Q: What does r2SCAN+rVV10 give for Na-doped m-HfO2 (P21/c), 6.25 cat% Na, with 4.69% compensating O vacancies (fully relaxed, single Hf30Na2O61 SQS)?
A: The mean static permittivity (at fixed strain) is 16.4, the lowest principal static permittivity (at fixed strain) is 14.2, the middle principal static permittivity (at fixed strain) is 17.2 and the highest principal static permittivity (at fixed strain) is 17.9.

Task: estimate the r2SCAN+rVV10 result for layered hexagonal (held flat) ZnO with Cd on 8.33% of the cation sites (clamped to the wurtzite phase's (0001) plane at +3% biaxial strain, one quasi-random Zn44Cd4O48 cell) (remark: the same calculation in HSE06 missed its lab check).
Answer: computed band gap (counting any defect levels) 1.28 eV

Task: estimate the r2SCAN result for interstitial vanadium in titanium carbide (TiC) (space group #225) (remark: not checked against measurements).
Answer: solution energy (against bulk V) 6.56 eV

Task: estimate the G0W0 from r2SCAN + r2SCAN relaxation energies result for interstitial silicon (Si_i) in gallium aluminum phosphide (GaAl3P4) (space group #215) (ordered phase of the alloy) (remark: a lower state may be missing; not converged with the cell's size; not checked against measurements).
Answer: transition level above valence band (+2/0) 1.36 eV

Task: estimate the LAK on r2SCAN geometries result for a Ga atom (bonded to 5 O; 3.38 Å from the defect) at an O vacancy holding one H (charge -1; as H on metal; the missing O was bonded to 2 In, 1 Ga and 1 Zn; nearest metals Ga at 2.1 Å, In at 2.2 Å, Zn at 2.2 Å, In at 2.4 Å and Zn at 3.2 Å) in non-crystalline In–Ga–Zn oxide with [In]:[Ga]:[Zn] = 1:3:2 (remark: such values missed their lab check; a learned potential made the glass; it may ionize in a larger cell; metals trap two of the electrons, and in HSE06 such forms are almost never as stable as charge +1).
Answer: quadrupole coupling C_Q of ⁷¹Ga 12.7 MHz

Task: estimate the PBEsol ΔSCF on r2SCAN+rVV10 geometries result for a Si atom (in C3H9Si; bonded to 3 C, and to O of the surface) of reacted SiMe3Cl (split into C3H9Si (on O) and Cl (on Zr)) on fluorinated monoclinic ZrO2(001), with 7.5 bridging F per nm² (coverage 0.93 per nm²) (remark: not checked against measurements; other products may be lower).
Answer: core-level Si 2p3/2 binding-energy shift (relative to Si bonded to 3 C and Cl in gaseous SiMe3Cl) -0.72 eV

Task: estimate the transition-state theory on rev-vdW-DF2//r2SCAN+rVV10 result for the etch step (*N)SiF3 + HF(g) → *NH + SiF4(g) (HF breaking the last Si-N back bond; once the site has reacted with 2 HF) on β-Si3N4(0001) with F and NH coverages of 6.0 and 6.0 nm⁻² (1.50 nm² supercell) (remark: r2SCAN+rVV10 missed its lab check on barriers).
Answer: log10 of the rate of crossing the barrier in s⁻¹ (from the gas at 1 Torr, per free site, 25 °C) -10.3, log10 of the rate of crossing the barrier in s⁻¹ (from the gas at 1 Torr, per free site, 250 °C) -4.9, log10 of the rate of crossing the barrier in s⁻¹ (from the gas at 1 Torr, per free site, 600 °C) -2.0, log10 of the rate constant of crossing the barrier in s⁻¹ (from the adsorbed state, 25 °C) -5.4, log10 of the rate constant of crossing the barrier in s⁻¹ (from the adsorbed state, 250 °C) 1.8 and log10 of the rate constant of crossing the barrier in s⁻¹ (from the adsorbed state, 600 °C) 5.5

Task: estimate the optB88-vdW//rev-vdW-DF2 result for the reaction Ni(acac)2* → Ni(CH3C(O)CC(CH3)O)(acac)* + H* on Al/Ni-terminated NiAl(110) precovered with 11.0 H per nm² (1.64 nm² cell, acac: acetylacetonate) (remark: the same calculation in rev-vdW-DF2 missed its lab check on clean surfaces' barriers).
Answer: activation barrier from the adsorbed reactant 2.40 eV, energy of the transition state relative to the gas-phase reactant 0.37 eV and energy of the transition state less that on the clean surface, both relative to the gas 0.44 eV

Task: estimate the TASK on r2SCAN+rVV10 geometries result for 2H-WSe2 (P63/mmc) substitutionally doped with chlorine to 5.0×10²⁰ cm⁻³ (1.56% of the selenium sites) (periodically doped bulk layered solid, neutral dopants, cell held at the pristine r2SCAN+rVV10 size and shape, no spin-orbit interaction) (remark: not checked against measurements; its carriers are neither clearly free nor bound).
Answer: energy of the conduction valley at 0.25 of the way from K to H relative to the band edge (undoped host) 0.096 eV, change on doping in the energy of the conduction valley at 0.25 of the way from K to H relative to the band edge 0.064 eV, depth of the valence valley at K below the valence band edge (undoped host) 0.222 eV and change on doping in the depth of the valence valley at K below the valence band edge -0.007 eV

Task: estimate the rev-vdW-DF2 with HSE06 band edges result for selenium at the tellurium position (Se_Te) in BiSbTe3 (space group #10) (ordered alloy, 1e Wyckoff site, Sb2Bi4 coordination, average bond length 3.23 Å, chemical potentials of the pure elements) (remark: an unsure finite-size correction; not checked against measurements).
Answer: formation energy with Fermi level in mid gap -0.24 eV and most stable charge with Fermi level in mid gap 0.00 e

Task: estimate the r2SCAN result for palladium interstitial migration in B1 MgO (path: the lowest for long-range travel, charge +2) (remark: a doubtful electronic state; not checked against measurements).
Answer: migration barrier at a hydrostatic volume change of -1.5% 0.879 eV, migration barrier at a hydrostatic volume change of +1.5% 0.921 eV, migration barrier at -2% biaxial strain in the (001) plane in the most favourable orientation 0.958 eV and migration barrier at -1% strain under uniaxial stress along [110] in the most favourable orientation 0.995 eV

Q: What does PBEsol on HSE06 geometries give for the tungsten-lanthanum pair (W_Hf–La_Zr) in hafnium zirconium oxide (HfZrO4) (space group #7) (polar orthorhombic phase, Hf and Zr in alternate (001) planes, charge -2, spin 3/2, about C1 symmetry, nucleus: La with 8 O at 2.21 to 2.83 Å, part of the defect, 3.65 Å from the atom with the most spin)?
A: The net spin on the atom (in its Voronoi cell) is 0.021 electrons.

Task: estimate the optB88-vdW//rev-vdW-DF2 result for N2H4(a) → NH2NH(a) + H(a) on Ru(10-15) precovered with 1.2 2,4-dimethylpentadienyl/nm² (1.69 nm² cell, dmpd: 2,4-dimethylpentadienyl) (remark: the same calculation in rev-vdW-DF2 missed its lab check on clean surfaces' barriers).
Answer: activation barrier from the adsorbed reactant 0.60 eV and reverse activation barrier from the separately adsorbed products 1.18 eV

Task: estimate the PBEsol on r2SCAN geometries result for zirconium in place of an tungsten atom in amorphous W50Si20N30 (site average) (remark: not checked against measurements; a learned potential made the glass).
Answer: substitution energy (against bulk Zr and bulk W) -1.55 eV

Q: What does RPBE//rev-vdW-DF2 give for bond scission in adsorbed CH3NC yielding CH2NC* + H* on the Si/Ti-terminated (131) plane of the C54 polymorph of TiSi2 (Miller indices for a < b < c) (remark: not checked against measurements)?
A: The reaction energy (each species adsorbed separately) is 0.56 eV.

Task: estimate the r2SCAN with semicore states result for a Zn atom (bonded to 4 O at 1.94 to 2.03 Å) in amorphous oxide of Ga and Zn in the atomic ratio 1:1 (sample 5, generated by quenching, no defect introduced) (remark: such values missed their lab check; a learned potential made the glass; the sign means little, as η is near 1).
Answer: quadrupole coupling C_Q of ⁶⁷Zn -17.4 MHz

Task: estimate the r2SCAN result for Ni on Zn's site in MgZnO2 (space group Pmc21) (an ordered alloy).
Answer: distance from the Ni atom to its nearest neighbour, O (charge 0) 1.98 Å and displacement of the Ni atom from the lattice site (charge 0) 0.06 Å

Q: What does DD-PBE0 on HSE06 geometries give for zinc at the yttrium position (Zn_Y) in cubic Y2O3 (charge +2, spin 3/2, on the Y site with 6 O at a mean 2.28 Å, about C3 symmetry, nucleus: O with 1 Zn at 1.94 Å and 3 Y at 2.30 to 2.36 Å, 2.91 Å from the atom with the most spin, mean of 3 alike) (remark: a lower, rearranged state exists; the ground state is unsure)?
A: The isotropic ¹⁷O hyperfine coupling a is -2.12 MHz, the axial ¹⁷O hyperfine coupling b (A∥ = a + 2b) is -2.39 MHz, the quadrupole coupling eQVzz/h of ¹⁷O is -3.30 MHz and the net spin on the atom (in its Voronoi cell) is 0.045 electrons.

Q: What does HSE06-D3(BJ) on r2SCAN+rVV10 geometries give for one Si atom + pristine 1L-WS2 (1H phase, no substrate) (in the landing configuration)?
A: The net spin moment is 2 μB and the computed gap between the filled and empty levels at Γ (in a periodic sheet of 81 atoms) is 1.32 eV.

Task: estimate the HSE06-D3(BJ)//r2SCAN+rVV10 result for the etch step (*Ge)2(*GeH)GeH + H2O(g) → (*Ge)2GeH(OH) + *GeH2 (H2O breaking the Ge-Ge dimer bond) on H-Ge(100) surface (2×1, 1 H on each dimer atom) (1.28 nm² supercell) (remark: r2SCAN+rVV10 missed its lab check on barriers).
Answer: activation barrier (from the adsorbed state) 1.41 eV and overall barrier (largest rise from any state to a later one) 1.41 eV

Task: estimate the rev-vdW-DF2 result for the reaction Al(MeCp)I2* → Al(MeCp)I* + I* on Al-terminated D023-ZrAl3(110).
Answer: Al-I distance in the transition state (breaking bond) 3.31 Å, magnitude of the transition state's imaginary frequency (rigid slab) 22 cm-1, net Bader charge on the adsorbate in the transition state -1.22 e and zero-point correction to the forward barrier -0.01 eV

Q: What does r2SCAN give for a Ga atom (bonded to 4 O; 3.73 Å from the defect) at an O vacancy holding one H (charge +1; as H on metal; the missing O was bonded to 2 In and 1 Ga; nearest metals Ga at 1.7 Å, In at 2.4 Å, In at 2.6 Å, In at 3.3 Å and In at 3.6 Å) in non-crystalline In–Ga–Zn oxide with [In]:[Ga]:[Zn] = 4:1:1 (remark: such values missed their lab check; a learned potential made the glass)?
A: The quadrupole coupling C_Q of ⁷¹Ga is 10.7 MHz and the field-gradient asymmetry η is 0.74.

Task: estimate the r2SCAN+rVV10 result for the band of the antisymmetric C-H stretch of CH3 bonded to Si (4 modes per cell) at the reacting site after the step SiMe3Cl → SiMe3* + Cl* on bare TiN(100) (1.2 nm² supercell) (remark: such values missed their lab check in r2SCAN+rVV10; the product may have lower forms).
Answer: harmonic wavenumber (intensity-weighted mean) 3073 cm-1, anharmonic wavenumber (Morse estimate) 2942 cm-1 and harmonic wavenumber with D in place of H 2273 cm-1

Q: What does r2SCAN give for an In atom (bonded to 6 O; 3.48 Å from the defect) at an O vacancy holding two H (charge 0; as two H on metals; the missing O was bonded to 4 In; nearest metals In at 2.1 Å, In at 2.2 Å, In at 2.4 Å, In at 2.9 Å and In at 3.9 Å) in glassy In2O3 (remark: such values missed their lab check, which had only other elements; a learned potential made the glass)?
A: The quadrupole coupling C_Q of ¹¹⁵In is 129 MHz and the field-gradient asymmetry η is 0.58.